{"formula": "LiCrBO3", "sg": "P-1, No. 2", "xc": "r2SCAN+U", "E_f [eV/atom]": -2.3}
{"formula": "grumiplucite (Bi2HgS4)", "sg": "C2/m", "xc": "r2SCAN+rVV10", "E_f [eV/atom]": -0.4}
{"formula": "eldfellite (sodium iron(III) sulfate)", "xc": "r2SCAN+U", "E_f [eV/atom]": -1.7}
{"formula": "magnesium bromide chloride", "sg": "P3m1, No. 156", "xc": "HSE06+D3", "E_f [eV/atom]": -1.9}
{"formula": "CsMnSb2", "sg": "I4/mmm, No. 139", "xc": "PBE", "E_f [eV/atom]": -0.2}
{"formula": "TlAlTe2", "sg": "I-42d, No. 122", "xc": "HSEsol", "E_f [eV/atom]": -0.5}
{"formula": "manganese(II) telluride", "sg": "P4/nmm, No. 129", "experiment": "MnTe (hexagonal, P63/mmc): formation enthalpy = -109.2 kJ/mol (298 K)", "xc": "r2SCAN+rVV10", "E_f [eV/atom]": -0.6}
{"formula": "hafnia", "sg": "P-43m, No. 215", "experiment": "HfO2 (phase not stated): formation enthalpy = -271.1 kcal/mol (298 K)", "xc": "HSE06", "E_f [eV/atom]": -3.6}
{"formula": "Y3Mn3Ga2B", "sg": "P-62m, No. 189", "xc": "r2SCAN", "E_f [eV/atom]": -0.4}
{"formula": "thallium oxychloride", "sg": "P4/nmm, No. 129", "xc": "optB86b-vdW", "E_f [eV/atom]": -0.7}
{"formula": "potassium metagallate", "sg": "P4_12_12, No. 92", "xc": "r2SCAN", "E_f [eV/atom]": -2.0}
{"formula": "LaNiZn2", "sg": "Cmcm, No. 63", "xc": "PBE", "E_f [eV/atom]": -0.4}
{"formula": "ZrOsP", "sg": "Pnma, No. 62", "xc": "PBE", "E_f [eV/atom]": -1.0}
{"formula": "KMn2InTe4", "sg": "I-42m, No. 121", "xc": "r2SCAN+rVV10", "E_f [eV/atom]": -0.6}
{"formula": "Ca2Ni3Mn2O12", "sg": "C2/m, No. 12", "xc": "r2SCAN+U", "E_f [eV/atom]": -1.7}
{"formula": "Sr2FeH6", "sg": "Fm-3m, No. 225", "xc": "PBE", "E_f [eV/atom]": -0.5}